Calculated properties

DFT-PBEsol run on ScAuGa (space group P-6m2), neutral Sc vacancy (site 1 of 2), 36-atom cell, from the pure elements (remark: doubtful) finished: formation energy E_f = 2.77 eV